compound; symmetry; case; method; remark; result
NbFe4Rh; F-43m; spins parallel; hybrid DFT (HSE06); -; magnetic moment per atom 1.77 μ_B/atom
platinum sesquisulfide; R-3m; pressure: 4.5 GPa; rev-vdW-DF2; -; volume per atom 16.7 Å³ per atom
HgCoC4N4Se4; I-4; +1.6% biaxial strain in the (001) plane, other dimensions held; DFT-PBEsol; doubtful: it relaxed to a cell whose proportions differ from the given one's by over 8%; "directional harmonic mean hole mass ⟨1/mh*⟩⁻¹ 2.111 m_e; max. atomic spin moment ms 2.257 Bohr magnetons; E_strained − E_unstrained 0.786 meV/atom; mean in-plane stress (negative in compression) 0.343 GPa"
USn3; P4/mmm; -; DFT-PBEsol; -; "near-Fermi-level density of states (DOS, window half-width ≈ 0.4 eV) 1.616 states/eV per atom; frequency of the highest optical mode at Γ in the computed cell 157.7 1/cm; max. atomic spin moment ms 1.850 Bohr magnetons"
Zr2CrMnCo2; Cmcm; -; DFT-PBEsol; doubtful; "polycrystalline P-wave velocity 5.820 km s⁻¹; aggregate shear-wave velocity VS 2.976 km s⁻¹; θD from elastic constants 414.1 K"
AuAl8; I4/mmm; -; MACE-MPA-0 (machine-learned potential); -; "polycrystalline shear modulus in the Voigt-Reuss-Hill approximation 19.48 GPa; polycrystalline Young's modulus (Hill) 54.34 GPa; second-order elastic constant C11 111.7 GPa; second-order elastic constant C12 77.54 GPa; second-order elastic constant C13 69.35 GPa; second-order elastic constant C33 119.3 GPa"
Ti2BiAs; R-3m; -; DFT-PBEsol; -; "near-Fermi-level density of states (DOS, window half-width ≈ 0.2 eV) 0.646 states/eV per atom; mean Fermi speed 2.572 10⁵ m/s; polycrystalline shear modulus in the Voigt-Reuss-Hill approximation 49.83 GPa; polycrystalline Young's modulus (Hill) 128.4 GPa; second-order elastic constant C11 156.9 GPa; second-order elastic constant C12 64.49 GPa"
Sr2Pd2GeSi; P4mm; -; DFT (r2SCAN); -; "reflectance at 589 nm 53.99 %; index of refraction at 589 nm 2.073; optical constant k at λ = 589 nm 2.929; index of refraction at 193 nm 1.448; optical constant k at λ = 193 nm 1.435"